* tetragonal HfO₂, (100) plane strained biaxially by +2.4%: DFT (PBEsol) lowest optical phonon frequency at Γ (imaginary shown as negative) -95.37 cm⁻¹, one-third of the trace of the high-frequency dielectric tensor 5.124, static refractive index n(0) averaged over directions 2.264 [experiment: unstrained HfO2 (phase not stated): electronic permittivity 4 (refractive index squared), refractive index 1.95 (infrared)]
* YAg2Ga2 (I4/mmm): DFT (r2SCAN) lowest optical phonon frequency at Γ (imaginary shown as negative) 71.06 cm⁻¹